DFT results

Formula & System & Method & Remark & Reaction threshold energy from thermochemistry at 0 K [eV] \\
\hline
ZrS⁺ + S + 2e⁻ channel in electron ionization of gaseous ZrS$_{2}$ & - & ωB97M-V//ωB97X-D3(BJ) & not checked against measurements & 11.84 \\
the gas-phase dissociative ionization e⁻ + CuCp → Cu⁺ + Cp + 2 e⁻ & - & B2GP-PLYP-D3(BJ)//ωB97X-D3(BJ) & not checked against measurements & 10.19 \\
gas-phase dissociative ionization e⁻ + WF5(NHMe) → WF5⁺ + NHMe + 2 e⁻ & - & ωB97M-V//ωB97X-D3(BJ) & not checked against measurements & 12.31 \\
loss of a neutral W atom on electron ionization of gaseous W(NH$_{2}$) to leave NH$_{2}$⁺ and 2 free electrons & - & B2GP-PLYP-D3(BJ)//ωB97X-D3(BJ) & not checked against measurements; includes a large, rough spin-orbit shift; a ground state's spin is unsure & 15.04 \\
electron-impact ion-pair formation from gas-phase NbF$_{3}$Cl$_{2}$ giving NbF$_{2}$Cl$_{2}$⁺ and F⁻ & - & ωB97M-V//ωB97X-D3(BJ) & not checked against measurements & 9.59 \\
e + W(CO)(N$_{2}$) → CO + W(N$_{2}$)+ + 2e (dissociative ionization, gas phase) & - & B2GP-PLYP-D3(BJ)//ωB97X-D3(BJ) & not checked against measurements; a ground state's spin is unsure & 8.37 \\
gas-phase ion-pair formation e⁻ + Se(SiMe3)F → SeF⁻ + SiMe3⁺ + e⁻ & - & PBE0-D3(BJ)//ωB97X-D3(BJ) & not checked against measurements & 7.36 \\
InBr⁺ + O + 2e⁻ channel in electron ionization of gaseous InOBr & - & CCSD(T)//ωB97X-D3(BJ) & not checked against measurements & 11.55 \\
dissociative attachment process e + BeF$_{2}$ → F⁻ + BeF in the gas phase & - & r2SCAN-D4//ωB97X-D3(BJ) & not checked against measurements & 3.69 \\
dissociative electron ionisation of an isolated MoCl$_{5}$(NCO) molecule giving neutral MoCl$_{4}$(NCO), Cl⁺ and 2 outgoing electrons & - & PBE0-D3(BJ)//ωB97X-D3(BJ) & not checked against measurements & 14.38 \\
the gas-phase dissociative ionization e⁻ + guan → (CH3)2NC(N)NCH(CH3)2⁺ (rearranged) + iPr + 2 e⁻ & parent molecule: the neutral radical of the N,N'-diisopropyl-2-dimethylamidoguanidinato ligand & r2SCAN-D4//ωB97X-D3(BJ) & not checked against measurements & 7.67 \\
gas-phase dissociative ionization e⁻ + Et2S2 → CH3CH2SSCH2⁺ (rearranged) + CH3 + 2 e⁻ & parent molecule: diethyl disulfide & ωB97M-V//ωB97X-D3(BJ) & not checked against measurements & 10.22 \\
gas-phase dissociative electron attachment e⁻ + TiF(NMe2) → Ti(NMe2)⁻ + F & - & r2SCAN-D4//ωB97X-D3(BJ) & not checked against measurements & 6.10 \\
Fe(CO)$_{2}$⁺ + H + 2e⁻ channel in electron ionization of gaseous FeH(CO)$_{2}$ & - & ωB97M-V//ωB97X-D3(BJ) & not checked against measurements; a ground state's spin is unsure & 8.76 \\
the gas-phase ion-pair formation e⁻ + ZnH(SiMe3) → Zn(SiMe3)⁺ + H⁻ + e⁻ & - & ωB97M-V//ωB97X-D3(BJ) & not checked against measurements & 8.33 \\
the gas-phase dissociative electron attachment e⁻ + MgBr(OH) → Mg(OH)⁻ + Br & - & PBE0-D3(BJ)//ωB97X-D3(BJ) & not checked against measurements & 2.97 \\
gas-phase dissociative ionization e⁻ + SiHMe2Cl → SiMe2Cl + H⁺ + 2 e⁻ & - & CCSD(T)//ωB97X-D3(BJ) & not checked against measurements & 17.59 \\
gas-phase dissociative ionization e⁻ + Zn(CH2Ph)Cl → ZnCl + CH2Ph⁺ + 2 e⁻ & - & ωB97M-V//ωB97X-D3(BJ) & not checked against measurements & 9.81 \\
gas-phase dissociative ionization e⁻ + MoO2EtCl → Mo(O)EtCl⁺ + O + 2 e⁻ & - & PBE0-D3(BJ)//ωB97X-D3(BJ) & not checked against measurements & 13.74 \\
gas-phase dissociative ionization e⁻ + AlMe(NH3) → Al(NH3) + CH3⁺ + 2 e⁻ & - & ωB97M-V//ωB97X-D3(BJ) & not checked against measurements; a structure keeps a stray imaginary mode & 12.79 \\
gas-phase dissociative electron attachment e⁻ + InMe(iBu) → In(iBu)⁻ + CH3 & - & r2SCAN-D4//ωB97X-D3(BJ) & not checked against measurements & 0.72 \\
gas-phase ion-pair formation e⁻ + Ru(CO)4(OH2) → Ru(CO)3(OH2)⁻ (as loosely held pieces) + CO⁺ + e⁻ & - & B2GP-PLYP-D3(BJ)//ωB97X-D3(BJ) & not checked against measurements & 13.75 \\
gas-phase dissociative ionization e⁻ + SiMe2(SH) → SiMe2 + SH⁺ + 2 e⁻ & - & CCSD(T)//ωB97X-D3(BJ) & not checked against measurements & 13.15 \\
electron-induced cleavage of a free InCl(NH$_{2}$)$_{2}$ molecule into neutral InCl(NH$_{2}$), the NH$_{2}$⁺ fragment ion and 2 outgoing electrons & - & CCSD(T)//ωB97X-D3(BJ) & not checked against measurements & 14.16 \\
the gas-phase dissociative ionization e⁻ + TiCp(OH)3 → Ti(OH)3⁺ + Cp + 2 e⁻ & - & r2SCAN-D4//ωB97X-D3(BJ) & not checked against measurements & 10.19 \\
the gas-phase dissociative ionization e⁻ + TiCl3(OSiH3) → TiCl3 + SiH3O⁺ (rearranged) + 2 e⁻ & - & PBE0-D3(BJ)//ωB97X-D3(BJ) & not checked against measurements & 10.85 \\
gas-phase dissociative electron attachment e⁻ + SiMe3(NHSiMe3) → SiMe2(NHSiMe3)⁻ + CH3 & - & PBE0-D3(BJ)//ωB97X-D3(BJ) & not checked against measurements & 2.90 \\
dissociative electron ionisation of an isolated MoOClI molecule giving neutral MoOCl, I⁺ and 2 outgoing electrons & - & r2SCAN-D4//ωB97X-D3(BJ) & not checked against measurements; includes a large, rough spin-orbit shift & 13.51 \\
CH$_{3}$OCF$_{2}$⁺ + F + 2e⁻ channel in electron ionization of gaseous CF$_{3}$OCH$_{3}$ & parent molecule: methyl trifluoromethyl ether & B2GP-PLYP-D3(BJ)//ωB97X-D3(BJ) & this method's mean absolute error is over its lab check's limit & 12.54 \\
gas-phase ion-pair formation e⁻ + SiMe2I2 → SiMe2I⁺ + I⁻ + e⁻ & - & ωB97M-V//ωB97X-D3(BJ) & not checked against measurements & 6.89 \\
dissociative electron capture by gaseous NiO$_{2}$ to give NiO⁻ and atomic oxygen & - & B2GP-PLYP-D3(BJ)//ωB97X-D3(BJ) & not checked against measurements; a ground state's spin is unsure & 1.25 \\
dissociative electron capture by gaseous SiFI to give SiI⁻ and atomic fluorine & - & ωB97M-V//ωB97X-D3(BJ) & not checked against measurements & 4.80 \\